Calculated properties

formula & space group & functional & theoretical bandgap energy [eV] \\
\hline
MoIr5Si4 & P4/mmm & HSE06 & 0.0 \\